a free-standing (010) film of 6 cation layers cut from polar orthorhombic (Pca21) ZrO2, polar axis c, with 1 HF taken up on each face per 27 Å² cell
functional: r2SCAN+rVV10
remark: not checked against measurements
avg. M–OH bond length (surface OH, bound to 2 cations): 2.12 Å
average Bader charge per surface OH group with 2 cation neighbors: -0.65 e

amorphous SiO2 with 4.1 OH per nm², surface Si atom (bonded to 3 O, and to C of the adsorbate; 3.5 Å below the adsorbate-free surface's top heavy atom) beside reacted AlEt3 (split into C4H10Al (on O) and C2H5 (on Si)), coverage 0.69 per nm²
functional: PBEsol ΔSCF on r2SCAN+rVV10 geometries
remark: its lab check passed, but had no case like this; one small patch, and a learned potential made the glass; the surface is metastable, as it has a lower form; other products may be lower
Si 2p3/2 core-electron binding energy (CEBE) from the adsorbate-free substrate's vacuum level on a scale anchored to one measured line: 107.79 eV
Si 2p3/2 core-level shift with respect to the substrate line: -0.80 eV

InGaZnO4 (amorphous, quench rate = 270 K/ps), O atom (bonded to 2 In and 1 Zn; 2.84 Å from the defect) at an O vacancy (charge +2; the missing O was bonded to 1 In, 2 Ga and 1 Zn; nearest metals Ga at 2.1 Å, In at 2.2 Å, Ga at 2.3 Å, Zn at 2.4 Å and Ga at 3.6 Å)
functional: r²SCAN
remark: such values missed their lab check; a learned potential made the glass
C_Q(¹⁷O): 5.38 MHz
EFG asymmetry parameter η: 0.88

(111) surface of silicon with every outermost atom terminated by a single hydrogen atom, etch step (*Si)Si(OH)3 + H2O(g) + NH3(g) → *SiH + NH3(g) + Si(OH)4(g) (H2O breaking the last Si-Si back bond, with NH3 as the proton's relay; once the site has reacted with 2 H2O), simulation cell of 1.15 nm²
functional: HSE06-D3(BJ)//r2SCAN+rVV10 with a ωB97M-V cluster correction
remark: r2SCAN+rVV10 missed its lab check on barriers; a higher saddle may lie on the way; may include the relief of strain in an etched pit
reverse activation barrier with respect to the adsorbed final state: 1.97 eV

clean ruthenium (0001) surface, ordered monolayer of the phosphonic acid C10H6F17O3P (R-PO(OH)2 → RPO3* + H2, R = 1H,1H,2H,2H-perfluorodecyl)
functional: BEEF-vdW on rev-vdW-DF2 geometries
remark: this kind of calculation missed its lab check
most favourable monolayer density in terms of energy per molecule (of 2.27, 2.65 and 3.17): 3.17 molecules/nm²

monoclinic HfO2 (P21/c), B on Hf's site, net spin 2 μB at charge +1 and 1 μB at charge 0
functional: HISS
remark: it has rearranged away from the named sites; the same atoms are lower as another defect; the host also self-traps holes; such barriers missed their lab check, and real ones can be far lower
classical hole capture barrier at charge 0 from the configuration coordinate diagram: 0.03 eV
Marcus barrier for valence-band hole capture by the 0 charge state: 0.03 eV

the gas-phase ligand exchange CuCl + Si2H6 → CuH + SiH3SiH2Cl
functional: PBE0-D3(BJ)//ωB97X-D3(BJ)
remark: not checked against measurements; the saddle lies below the separated products
activation enthalpy at 298 K relative to the separated reactants on the singlet surface: -1.8 kJ/mol

amorphous In-Ga-O with In:Ga = 2:1, O atom (bonded to 2 In and 1 Ga; 3.59 Å from the defect) at interstitial H (charge -1; as H on metal; nearest metals In at 1.9 Å, Ga at 2.4 Å, In at 2.6 Å, Ga at 2.9 Å and In at 3.0 Å)
functional: LAK on r2SCAN geometries
remark: such values missed their lab check; a learned potential made the glass; usually not the lowest form at this charge
C_Q(¹⁷O): 5.46 MHz